- (11-20)-oriented O3-LiMoO2 surface, thickness t = 8.3 Å: DFT (PBEsol) ⟨dNN⟩ 2.001 Å, height difference between the highest and lowest nuclei in the film 7.097 Å, closest atom–atom distance 1.938 Å
- (110)-oriented half-Heusler TiNiSi surface, thickness t = 7.9 Å: DFT (PBE) ⟨dNN⟩ 2.339 Å, height difference between the highest and lowest nuclei in the film 5.896 Å, closest atom–atom distance 2.306 Å